Computed values

| crystal | system | method | remark | result |
|---|---|---|---|---|
| perovskite SrTiO3 with 1 Na for Sr and 1 Ta for Ti in 8 formula units | one quasi-random cell, stress-free, space group Cm | r²SCAN+rVV10 | not checked against measurements | VBM O fraction 0.98; fractional contribution of titanium to the conduction band edge 0.82; fractional contribution of tantalum to the conduction band edge 0.10; fractional contribution of oxygen to the conduction band edge 0.05 |
| (K,Ta)-substituted perovskite CaTiO3 with 1 K_Ca and 1 Ta_Ti in a 8-f.u. cell | single SQS, zero stress, space group P1 | r²SCAN+rVV10 | not checked against measurements | VBM O fraction 0.96; fractional contribution of titanium to the conduction band edge 0.92 |
| NaCl-type MgO supercell (16 f.u.) with 1 Zr and 2 Li substituting for Mg | stress-free Cm structure, most stable atomic arrangement found | r²SCAN+rVV10 | not checked against measurements | VBM O fraction 0.97; fractional contribution of zirconium to the conduction band edge 0.77; fractional contribution of oxygen to the conduction band edge 0.22 |
| rock-salt MgO with 12 Be for Mg in 16 formula units | lowest arrangement found, stress-free, space group C2/m | r²SCAN+rVV10 | not checked against measurements; the rock-salt cell is probably only metastable; the structure is a saddle, not a minimum | VBM O fraction 0.96; fractional contribution of oxygen to the conduction band edge 0.49; fractional contribution of beryllium to the conduction band edge 0.39; fractional contribution of magnesium to the conduction band edge 0.12 |